Crystal	Symmetry	Case	Method	Remark	Substitution energy [eV]
Si7C	P-43m	B substituting for C, 1 in 4	PET-OMat-S (machine-learned potential)	-	-0.7
gamma-indium monoselenide	R3m	Cd replacing In (Cd_In) (site 1 of 2), 1 out of 14	LDA	doubtful: it includes the strain energy of another functional's geometry	0.7
orthorhombic Si₂CGe	Pmm2	P replacing Si (P_Si) (next to 2 C), 1 out of 16	PBE	-	0.8
monoclinic ordered InP₀.₄As₀.₆	Cm	Hg replacing In (Hg_In) (next to 3 As and 1 P), 1 out of 15	PBE	-	1.2
monoclinic Al₂Ga₂SiO₈	C2/m	Sn replacing Ga (Sn_Ga), 1 out of 4	r2SCAN	doubtful: it includes the strain energy of another functional's geometry	3.8
HfTiS2Se2	-	P substituting for S in a sheet, 1 in 12	MACE-MPA-0 (machine-learned potential)	-	1.9
rhombohedral Ga₆As₅Sb	R3	Al replacing Ga (Al_Ga) (site 3 of 4), 1 out of 12	PBEsol	-	-0.2
trigonal In₃GaTeSe₃	P3m1	Br replacing Te (Br_Te), 1 out of 4	revPBE+D3(BJ)	doubtful: it includes the strain energy of another functional's geometry	-0.4
rhombohedral InB₃P₂Sb₂	R3m	Cd replacing In (Cd_In), 1 out of 4	PET-OMat-S+D3(BJ) (machine-learned potential)	-	0.2
w-boron nitride	-	P replacing N (P_N), 1 out of 18	PBE	-	6.3
tetragonal TiTaAl₆	P4/mmm	Pb replacing Al (Pb_Al) (next to 8 Al and 4 Ta), 1 out of 24	vdW-DF-cx	doubtful: it includes the strain energy of another functional's geometry	2.2
trigonal ordered Hf₀.₅Ti₀.₅S₂	P3̄m1	Sc replacing Ti (Sc_Ti), 1 out of 4	PBEsol	doubtful: it includes the strain energy of another functional's geometry	-0.4
tetragonal CaMnAsBi	I4̄m2	Ni replacing Mn (Ni_Mn), 1 in every 10, with +3% equibiaxial strain parallel to (001) in the ordered crystal's frame	LDA	doubtful: it includes the strain energy of another functional's geometry	-0.3
MgZnSe2	P-4m2	Ga substituting for Mg, 1 in 8	MACE-MPA-0 (machine-learned potential)	-	1.7
hexagonal ordered W₀.₅Mo₀.₅S₂	P6̄m2	vanadium replacing W, 1 out of 4	vdW-DF-C09	doubtful: it includes the strain energy of another functional's geometry	-0.3
tetragonal Ta₂Se	P4/nmm	Ti replacing Ta (Ti_Ta) (8-fold site), 1 out of 16	vdW-DF-C09	doubtful: it includes the strain energy of another functional's geometry	-1.2